* monoclinic HfTi₅N₆ (C2/m), (100) surface, film thickness 4.5 Å: DFT-LDA mean NN distance 1.992 Å, extent of the slab's atomic coordinates along the surface normal 3.030 Å, shortest interatomic distance 1.942 Å
* orthorhombic Ti₃CoPd₂Ge₃ (Amm2), (010) surface, film thickness 5.7 Å: GGA-PBE mean NN distance 2.537 Å, extent of the slab's atomic coordinates along the surface normal 3.949 Å, shortest interatomic distance 2.496 Å
* ScAgGe, (10-10) film, about 8 Å thick (on the ordered crystal's own axes), with Zn for the outermost Ag: GGA-PBEsol mean NN distance 2.649 Å, height difference Δz between the highest and lowest atoms 6.157 Å, first-neighbor distance from a substitutional site to the film's host atoms 2.561 Å
* GaP, (110) surface, film thickness 5.8 Å: r2SCAN meta-GGA mean NN distance 2.334 Å, extent of the slab's atomic coordinates along the surface normal 4.253 Å, shortest interatomic distance 2.316 Å
* orthorhombic Ag₃PS₄ (Pmn2₁), (100) surface, film thickness 7.5 Å: r2SCAN meta-GGA mean NN distance 2.202 Å, extent of the slab's atomic coordinates along the surface normal 7.180 Å, shortest interatomic distance 2.012 Å
* trigonal Sb₂S₃ (P3̄m1), two-dimensional structure, number of layers: 2: PBE+D3(BJ) mean NN distance 2.705 Å, height difference Δz between the highest and lowest atoms 15.80 Å, average layer-to-layer distance 9.302 Å
* orthorhombic CuBiTeSe (Pmc2₁), (010) surface, film thickness 13.1 Å: GGA-PBE mean NN distance 2.536 Å, extent of the slab's atomic coordinates along the surface normal 11.87 Å, shortest interatomic distance 2.392 Å
* Ag3Cd (P63/mmc), (0001) surface, 9.5 Å film: GGA-PBEsol mean NN distance 2.884 Å, extent of the slab's atomic coordinates along the surface normal 7.335 Å, shortest interatomic distance 2.878 Å
* orthorhombic TaWSi₄ (Cmmm), (010) surface, film thickness 15.9 Å: GGA-PBEsol mean NN distance 2.577 Å, extent of the slab's atomic coordinates along the surface normal 14.34 Å, shortest interatomic distance 2.528 Å
* Y₂C, (112̄0) surface slab, thickness ~7 Å, La replacing the outermost Y atoms: GGA-PBEsol mean NN distance 2.339 Å, height difference Δz between the highest and lowest atoms 5.622 Å, first-neighbor distance from a substitutional site to the film's host atoms 2.354 Å
* rhombohedral Ag₂Al₅ (R3̄m), (112̄0) surface, film thickness 4.3 Å: GGA-PBEsol (remark: doubtful: the cells may differ in a second way, such as a distortion that only some of them made, so their differences needn't come from the stated change) mean NN distance 2.635 Å, extent of the slab's atomic coordinates along the surface normal 2.840 Å, shortest interatomic distance 2.600 Å
* La2BiO2 (I4/mmm), (100) surface, 8.2 Å film: GGA-PBE mean NN distance 2.481 Å, extent of the slab's atomic coordinates along the surface normal 6.140 Å, shortest interatomic distance 2.251 Å
* Pt₃Se₂S₄, two-dimensional structure: r2SCAN meta-GGA mean NN distance 2.417 Å, height difference Δz between the highest and lowest atoms 2.736 Å, lattice parameter along the a axis 6.216 Å, unit-cell parameter b 10.77 Å, average distance between Pt and its 6 nearest neighbours 2.430 Å
* trigonal ZnFeTe₂ (P3̄m1), (112̄0) surface, film thickness 10.4 Å: GGA-PBEsol (remark: doubtful) mean NN distance 2.533 Å, extent of the slab's atomic coordinates along the surface normal 8.581 Å, shortest interatomic distance 2.458 Å
* cubic MoTe₂ (Pa3̄), (001) surface, film thickness 6.8 Å: GGA-PBE (remark: doubtful: the cells may differ in a second way, such as a distortion that only some of them made, so their differences needn't come from the stated change) mean NN distance 2.790 Å, extent of the slab's atomic coordinates along the surface normal 3.343 Å, shortest interatomic distance 2.788 Å
* orthorhombic CoNiGeSi (Pmc2₁), (010) surface, film thickness 5.8 Å: GGA-PBEsol mean NN distance 2.247 Å, extent of the slab's atomic coordinates along the surface normal 4.495 Å, shortest interatomic distance 2.214 Å
* SrZrO3 (Pnma), (001) surface, 8.6 Å film: r2SCAN meta-GGA mean NN distance 2.122 Å, extent of the slab's atomic coordinates along the surface normal 7.641 Å, shortest interatomic distance 1.925 Å
* trigonal PdNi₂ (P3̄m1), (101̄0) surface, film thickness 6.9 Å: GGA-PBE mean NN distance 2.452 Å, extent of the slab's atomic coordinates along the surface normal 5.441 Å, shortest interatomic distance 2.381 Å
* W2MoCrN4 (Cm), (010) surface, 5.7 Å film: GGA-PBEsol mean NN distance 2.015 Å, extent of the slab's atomic coordinates along the surface normal 4.117 Å, shortest interatomic distance 1.934 Å
* hexagonal Pd₂Ge (P6̄2m), (101̄0) surface, film thickness 5.8 Å: DFT-LDA mean NN distance 2.465 Å, extent of the slab's atomic coordinates along the surface normal 4.158 Å, shortest interatomic distance 2.453 Å
* orthorhombic CsYHgSe₃ (Cmcm), (110) surface, film thickness 12.2 Å: r2SCAN meta-GGA mean NN distance 2.821 Å, extent of the slab's atomic coordinates along the surface normal 11.99 Å, shortest interatomic distance 2.471 Å
* rhombohedral Al₄P₃As (R3m), (112̄0) surface, film thickness 5.9 Å: GGA-PBEsol mean NN distance 2.356 Å, extent of the slab's atomic coordinates along the surface normal 4.518 Å, shortest interatomic distance 2.322 Å
* MgMnGe (P4/nmm), (100) surface, 7.8 Å film: GGA-PBE mean NN distance 2.557 Å, extent of the slab's atomic coordinates along the surface normal 6.093 Å, shortest interatomic distance 2.428 Å
* guanajuatite (Bi₂Se₃), (100) surface, film thickness 17.5 Å: GGA-PBE mean NN distance 2.781 Å, extent of the slab's atomic coordinates along the surface normal 18.32 Å, shortest interatomic distance 2.690 Å